LDA predicts that wurtzite AlN with La on 25% of the cation sites (stress-free, one quasi-random Al36La12N48 cell, lowest unconstrained path found for polarization reversal in 48 formula units) (remark: not checked against measurements) has a switching barrier of 50.2 meV per formula unit.
r²SCAN gives interstitial H in non-crystalline In-Ga oxide of metal ratio In:Ga = 1:1 (In–H–In bridge in charge state -1, bonds of 1.80 and 2.02 Å, min. H···O separation 2.62 Å) (remark: a learned potential made the glass; this method's wavenumbers just missed their lab check) a highest harmonic wavenumber of H of 1678 cm-1 and a Bader charge of H of -0.44 e.
rev-vdW-DF2//r²SCAN+rVV10 predicts that the reaction Br* + H* → HBr(g) (recombinative desorption) at the two atoms of one dimer (Ge-Br and Ge-H) on otherwise H-covered Si(001)-2×1 (2.36 nm² cell) (remark: not checked against measurements) has a reaction energy (to the separated products) of 2.07 eV, a reaction energy (to the adsorbed products, before desorption) of 1.68 eV and a desorption energy of the gaseous product of 0.39 eV.
HSE06 ΔSCF on r²SCAN geometries gives a Ga atom (neighbours O at 1.86, 1.94, 2.02 and 2.07 Å; H at 1.61 Å; nearest metal Ga at 2.76 Å; 1.61 Å from the defect) at interstitial H (charge -1; as H on metal; nearest metals Ga at 1.6 Å, Zn at 1.7 Å, Ga at 3.1 Å, Ga at 3.1 Å and Ga at 3.1 Å) in low-density amorphous InGaZnO₄ (5.53 g/cm³) (remark: not checked against measurements; a learned potential made the glass; usually not the lowest form at this charge; without the cell's charged background, about 0.2 eV higher per unit of positive charge) a core-level Ga 2p binding-energy shift (relative to its element's mean in the defect-free film) of -0.20 eV.
r²SCAN with HSE06 band edges gives a Mo dopant on a Sc site in cubic Sc₂O₃ (site 8a, first coordination shell 6 × O, average site–O distance 2.12 Å) a highest stable charge of 3 e and a lowest stable charge of -1 e.
ωB97X-D3(BJ) gives gaseous CoCl2(OMe2)⁻ (triplet, in loosely held pieces, anion of: dichloro(dimethyl ether)cobalt) a shortest Co-Cl distance of 2.178 Å and a Co-O distance of 4.286 Å.
r²SCAN gives β-Ga₂O₃ (C2/m) with 8.33% Al occupancy of the Ga sublattice (N_Al = 3.2×10²¹ cm⁻³) (periodic array of neutral dopants, site beside 6 O, at the undoped r2SCAN lattice, a competing form, moved to the site beside 4 O, site symmetry m) (remark: not checked against measurements) an energy relative to the preferred form with site symmetry m of 0.07 eV, a mean nearest-neighbor distance of Al of 1.780 Å, a shortest nearest-neighbor distance of Al of 1.768 Å, a longest nearest-neighbor distance of Al of 1.809 Å and a displacement of Al from the lattice site of 0.00 Å.
r²SCAN gives substitutional Pd in Si-I (total magnetic moment 0 μB for q = 0 and 1 μB for q = -1) (remark: the spin is unsure; the carrier changes its orbital on the way; from an extrapolated curve; such barriers missed their lab check, and real ones can be far lower) a classical capture barrier from the configuration-coordinate curves (electron capture at charge 0) of 0.00 eV.